monoclinic ZrO2 (space group P21/c), Si on Zr's site next to Y on Zr's site, charge 0, spin 1/2, about C1 symmetry, nucleus: Zr with 7 O at 2.05 to 2.31 Å, 2.12 Å from the atom with the most spin; r2SCAN on HSE06 geometries (remark: a lower, rearranged state exists; the isotropic part lacks core polarization; in a test radical the isotropic part was over 25% off the all-electron value); axial ⁹¹Zr hyperfine coupling b (A∥ = a + 2b) -1.28 MHz